Simulation summary

We ran r²SCAN+rVV10 on tetragonal Li<sub>2</sub>CaGeO<sub>4</sub> (I-42m) and found that its electron band mass is 0.48 m0.
We ran LDA on alpha-V2O5 (Pmmn) (remark: doubtful: it relaxed to a cell whose proportions differ from the given one's by over 8%) and found that its electron band mass is 1.94 m0.
When tetragonal ZrGeO<sub>4</sub> (I-4m2) (under 2 GPa pressure) is calculated with PBEsol, the electron band mass is 0.60 m0.
When cubic ordered SnHf<sub>0.5</sub>Ti<sub>0.5</sub>O<sub>3</sub> (Fm-3m) is calculated with TPSS, the electron band mass is 0.24 m0.
When trigonal ZrSi<sub>4</sub>C<sub>5</sub> (P3m1) is calculated with GFN1-xTB (tight binding), the electron band mass is 3.80 m0.
We ran PBE on trigonal ordered Sn<sub>0.5</sub>Si<sub>0.5</sub>O<sub>2</sub> (P321) and found that its electron band mass is 0.50 m0.
When Mg5S3Se2 (R3m) is calculated with PBE, the electron band mass is 0.23 m0.
We ran PBE on monoclinic Cd<sub>4</sub>SbB<sub>3</sub>O<sub>10</sub> (Cm) and found that its electron band mass is 0.90 m0.
When orthorhombic ordered Si<sub>0.25</sub>Ge<sub>0.75</sub>O<sub>2</sub> (Immm) is calculated with GLLB-SC, the electron band mass is 0.31 m0.
When BrF3 (Cmc21) (-0.5% biaxial strain in the (001) plane) is calculated with vdW-DF-C09 (remark: doubtful: it relaxed to a cell whose proportions differ from the given one's by over 8%), the electron band mass is 1.47 m0.
When defect chalcopyrite HgGa<sub>2</sub>Se<sub>4</sub> (under biaxial strain of -1% in the (110) plane) is calculated with WC, the electron band mass is 0.11 m0.
We ran PBE on matlockite-type BaFCl (P4/nmm) and found that its electron band mass is 0.58 m0.
When tetragonal ordered Ba<sub>0.5</sub>Sr<sub>0.5</sub>ZrO<sub>3</sub> (P4/mmm) (under biaxial strain of -3% in the (001) plane) is calculated with LDA, the electron band mass is 0.46 m0.
We ran PBE on tetragonal Ba<sub>2</sub>SrTi<sub>3</sub>O<sub>9</sub> (barium strontium titanium oxide) (P4mm) ((001)-plane biaxial strain: -2.4%, cell clamped out of plane) and found that its electron band mass is 0.60 m0.
When GaVC2 (Cm, No. 8) (+1.5% isotropic strain within the (001) plane) is calculated with r²SCAN, the electron band mass is 1.20 m0.
We ran GFN1-xTB (tight binding) on rhombohedral TiSi<sub>3</sub>C<sub>4</sub> (R3m) and found that its electron band mass is 2.20 m0.
When hexagonal Ag<sub>3</sub>Cl<sub>2</sub>Br (P-6m2) is calculated with MS2, the electron band mass is 0.26 m0.
When a freestanding sheet of SnPtS<sub>4</sub> (tin platinum sulfide) (+2% uniaxial strain along the shortest lattice vector) is calculated with BLYP, the electron band mass is 0.61 m0.
We ran PBE+D3 on cubic K2SiF6 (Fm-3m) (-0.8% uniaxial strain along [001]) and found that its electron band mass is 0.57 m0.
When tetragonal ordered HfGe<sub>0.5</sub>Si<sub>0.5</sub>O<sub>4</sub> (I-4) (under biaxial strain of +2% in the (100) plane) is calculated with PBE, the electron band mass is 1.17 m0.
We ran TASK on trigonal Zn<sub>6</sub>SeTe<sub>5</sub> (P3m1) and found that its electron band mass is 0.22 m0.
We ran PBE on monoclinic LiBSe<sub>2</sub> (Cm) (remark: doubtful: it relaxed to a cell whose proportions differ from the given one's by over 8%) and found that its electron band mass is 0.95 m0.
We ran PW91 on tetragonal ordered K<sub>0.5</sub>Na<sub>0.5</sub>TaO<sub>3</sub> (P4/mmm) (remark: doubtful) and found that its electron band mass is 0.41 m0.
We ran PBEsol on rhombohedral SrCd<sub>4</sub>S<sub>5</sub> (strontium cadmium sulfide) (R-3m) (under 1.5 GPa pressure) and found that its electron band mass is 0.26 m0.
We ran r²SCAN+rVV10 on orthorhombic CsFeS<sub>2</sub> (cesium iron sulfide) (Immm) (under uniaxial strain of +1% in the [010] direction) (remark: doubtful) and found that its electron band mass is 4.65 m0.
When tetragonal Y<sub>2</sub>AgCuCl<sub>8</sub> (yttrium silver copper chloride) (P-4) is calculated with PBE (remark: doubtful), the electron band mass is 0.78 m0.
When orthorhombic ZrWO<sub>5</sub> (zirconium tungsten oxide) (Pmm2) (under 20 GPa pressure) is calculated with PBE, the electron band mass is 0.61 m0.
When trigonal ordered CdS<sub>0.75</sub>Se<sub>0.25</sub> (P3m1) is calculated with GLLB-SC, the electron band mass is 0.15 m0.
When hexagonal Ba<sub>3</sub>PBi (P-6m2) is calculated with PBE+D3(BJ) (remark: doubtful: the gap is so narrow that the bands may be inverted), the electron band mass is 0.19 m0.
When tetragonal ordered Ta<sub>0.5</sub>Nb<sub>0.5</sub>VO<sub>5</sub> (P4) is calculated with PBEsol (remark: doubtful), the electron band mass is 0.94 m0.
We ran PBEsol on monoclinic Mg<sub>3</sub>Zn<sub>3</sub>S<sub>4</sub>Se<sub>2</sub> (Cm) (remark: doubtful) and found that its electron band mass is 0.18 m0.
We ran LDA on monoclinic AgHgSbS<sub>3</sub> (Cc) (same cell size and shape as AgHgAsS<sub>3</sub>) and found that its electron band mass is 0.51 m0.